{"compound": "Si4CGe3", "space_group": "P-4m2", "system": "tin atom occupying a germanium lattice site (site 1 of 2), 1 of 12 replaced", "method": "HSE06", "D(E) averaged from about 0.4 eV below to about 0.4 eV above EF [states/eV per atom]": 0.040}
{"compound": "titanium selenide Ti5Se4", "space_group": "I4/m", "method": "rev-vdW-DF2", "D(E) averaged from about 0.4 eV below to about 0.4 eV above EF [states/eV per atom]": 0.787}
{"compound": "intermetallic Sr3Cu2AgZn3", "space_group": "P-62c", "method": "PBEsol", "D(E) averaged from about 0.4 eV below to about 0.4 eV above EF [states/eV per atom]": 0.597, "highest phonon frequency at q = 0 for the cell used in the calculation [cm-1]": 165.9}
{"compound": "NbPt3", "space_group": "I4/mmm", "system": "Pd substituting for Pt (site 1 of 2), 3.7% Pd", "method": "vdW-DF3-opt2", "D(E) averaged from about 0.4 eV below to about 0.4 eV above EF [states/eV per atom]": 0.565}
{"compound": "titanium vanadium nitride TiVN", "space_group": "Cmmm", "method": "LAK", "D(E) averaged from about 0.4 eV below to about 0.4 eV above EF [states/eV per atom]": 0.690}
{"compound": "intermetallic TiCr2", "space_group": "Fd-3m", "method": "vdW-DF-cx", "D(E) averaged from about 0.4 eV below to about 0.4 eV above EF [states/eV per atom]": 0.663}
{"compound": "intermetallic Hf2Pd9Bi", "space_group": "P4/mmm", "system": "neutral vacancy on the palladium sublattice (site 3 of 4), calculated in a cell of 24 atoms", "method": "HSE06", "D(E) averaged from about 0.4 eV below to about 0.4 eV above EF [states/eV per atom]": 0.307}
{"compound": "GaAl5", "space_group": "P-6m2", "system": "Sn substituting for Ga, 1 in 4", "method": "HSE06", "D(E) averaged from about 0.4 eV below to about 0.4 eV above EF [states/eV per atom]": 0.354}
{"compound": "titanium tin sulfide TiSn2S6", "space_group": "P-31m", "system": "antimony atom occupying a tin lattice site, doped with 25% antimony", "method": "LDA+SOC", "D(E) averaged from about 0.4 eV below to about 0.4 eV above EF [states/eV per atom]": 0.266}
{"compound": "intermetallic CaPdCuZn", "space_group": "R3m", "system": "lanthanum atom occupying a calcium lattice site, 1 of 8 replaced", "method": "WC", "D(E) averaged from about 0.4 eV below to about 0.4 eV above EF [states/eV per atom]": 0.421}
{"compound": "VMoO5 (vanadyl molybdate)", "space_group": "P4/n", "system": "tungsten atom occupying a molybdenum lattice site, 1 of 4 replaced", "method": "PBEsol", "D(E) averaged from about 0.4 eV below to about 0.4 eV above EF [states/eV per atom]": 0.246, "spin polarization ratio near the Fermi energy [%]": 21.55, "largest local spin magnetic moment μ_spin [μ_B]": 0.359}
{"compound": "intermetallic HfPdSn", "space_group": "P6_3mc", "method": "PBEsol", "D(E) averaged from about 0.4 eV below to about 0.4 eV above EF [states/eV per atom]": 0.261}
{"compound": "tungsten molybdenum carbide WMoC", "space_group": "Pca2_1", "method": "r2SCAN", "D(E) averaged from about 0.4 eV below to about 0.4 eV above EF [states/eV per atom]": 0.504}
{"compound": "L12 Ni3Fe", "space_group": "Pm-3m", "system": "Na substituting for Ni, 1 in 24", "method": "mTASK", "D(E) averaged from about 0.4 eV below to about 0.4 eV above EF [states/eV per atom]": 0.468, "spin polarization ratio near the Fermi energy [%]": -50.88, "net spin magnetization integrated over the cell [μ_B]": 42.21, "largest local spin magnetic moment μ_spin [μ_B]": 3.353}
{"compound": "intermetallic Nb4Sn3", "space_group": "I4/mmm", "system": "neutral vacancy on the tin sublattice (14-fold site), calculated in a cell of 35 atoms", "method": "AM05", "D(E) averaged from about 0.4 eV below to about 0.4 eV above EF [states/eV per atom]": 0.645}
{"compound": "cobalt aluminum silicide Co2Al3Si", "space_group": "Fd-3m", "method": "AM05", "D(E) averaged from about 0.4 eV below to about 0.4 eV above EF [states/eV per atom]": 0.343}
{"compound": "SrSi2 (strontium disilicide)", "space_group": "R-3m", "system": "neutral hydrogen interstitial defect, calculated in a cell of 24 atoms", "method": "PBEsol", "D(E) averaged from about 0.4 eV below to about 0.4 eV above EF [states/eV per atom]": 0.229}
{"compound": "VPt8", "space_group": "I4/mmm", "method": "LDA", "D(E) averaged from about 0.4 eV below to about 0.4 eV above EF [states/eV per atom]": 1.012}
{"compound": "intermetallic MnAl2", "space_group": "Cmcm", "method": "PBEsol", "remark": "not the ground state", "D(E) averaged from about 0.4 eV below to about 0.4 eV above EF [states/eV per atom]": 0.537, "spin polarization ratio near the Fermi energy [%]": -30.87, "largest local spin magnetic moment μ_spin [μ_B]": 1.807}
{"compound": "intermetallic Sc4Pd3In", "space_group": "R-3m", "method": "optPBE-vdW", "D(E) averaged from about 0.4 eV below to about 0.4 eV above EF [states/eV per atom]": 0.743}
{"compound": "intermetallic Ag5Al7", "space_group": "P2/m", "system": "tin atom occupying an aluminum lattice site (next to 7 Ag and 5 Al), 1 of 14 replaced", "method": "HSE03", "D(E) averaged from about 0.4 eV below to about 0.4 eV above EF [states/eV per atom]": 0.296}
{"compound": "La2Au3Zn4Ga", "space_group": "P-4m2", "method": "vdW-DF2", "D(E) averaged from about 0.4 eV below to about 0.4 eV above EF [states/eV per atom]": 0.642}
{"compound": "intermetallic Ca8Zn6CdIn", "space_group": "Cmmm", "method": "PBEsol", "D(E) averaged from about 0.4 eV below to about 0.4 eV above EF [states/eV per atom]": 0.647, "enthalpy of mixing ΔH_mix from the I4/mmm end members Ca4Zn3In and Ca4Zn3Cd [meV/atom]": 0.635}
{"compound": "La3Zn2Ga", "space_group": "Cmmm", "system": "neutral La vacancy (next to 4 Ga and 4 Zn), 24-atom cell", "method": "MVS", "D(E) averaged from about 0.4 eV below to about 0.4 eV above EF [states/eV per atom]": 0.911}